With RPBE//rev-vdW-DF2, we obtain for the surface reaction MoO(acac)(ads) → Mo(acac)(ads) + O(ads) on Mo(321) (acac: acetylacetonate) a forward activation barrier from the adsorbed reactant of 0.84 eV.
With RPBE//rev-vdW-DF2, we obtain for the reaction AlH3(N(CH3)3)* → AlH2(N(CH3)3)* + H* on Al-terminated Al3Ta(110) precovered with 8.6 CH3O per nm² (simulation cell of 1.4 nm² in the surface plane) (remark: an adsorbed state may be short-lived; it may split as it lands; the layer has a lower arrangement that the search missed; the surface itself rearranges; the layer rearranges into a higher form than its reference, and a lower one may exist; only an estimate, as no saddle converged; the reactant is unbound in this method, so this means little) a forward activation barrier from the adsorbed reactant of 1.37 eV.